First-principles data

With r²SCAN, we obtain for Ag3Hg3Sn2 (Pmm2, #25) (remark: doubtful: it includes the strain energy of another functional's geometry) an energy of formation of 0.1 eV/atom.